Simulation summary

Ca2LaTaO6 (space group R-3, No. 148); r²SCAN-L; harmonic mean of the directional hole effective masses 3.021 m₀
BaLi4As2 (space group R-3m); r²SCAN; harmonic mean of the directional hole effective masses 0.429 m₀